Formula	Symmetry	Case	Method	Lowest optical phonon frequency at Γ (imaginary shown as negative) [cm⁻¹]
intermetallic Mg3Zn2Ag3	P-62m, hexagonal	-	DFT-PBEsol	68.18
PtGe2 (platinum germanide)	Pnnm, orthorhombic	(001) plane strained biaxially by +2%, remaining dimensions unchanged	PET-OMAD-S (machine-learned potential)	68.96